Fe6Si2B in P-62m / r2SCAN / shear modulus μ: 105 GPa / modulus of elasticity: 269 GPa
La$_2$Pd$_4$Si$_3$P in P4mm / r2SCAN / shear modulus μ: 58 GPa / modulus of elasticity: 152 GPa
Sr$_2$SnO$_4$ (strontium orthostannate) in P4$_2$/ncm / r2SCAN / shear modulus μ: 57 GPa / modulus of elasticity: 148 GPa
MgSiF6 in R-3 / r2SCAN / shear modulus μ: 45 GPa / modulus of elasticity: 92 GPa
KNa2BN2 in I4/mmm / r2SCAN / shear modulus μ: 9 GPa / modulus of elasticity: 27 GPa
Ti2VO5 in C2/c / r²SCAN+U / shear modulus μ: 86 GPa / modulus of elasticity: 223 GPa
Dy-Cd compound DyCd$_2$ in P6/mmm / r2SCAN / shear modulus μ: 35 GPa / modulus of elasticity: 88 GPa
ordered HgSe$_{0.75}$S$_{0.25}$ in R3m / r2SCAN / shear modulus μ: 14 GPa / modulus of elasticity: 38 GPa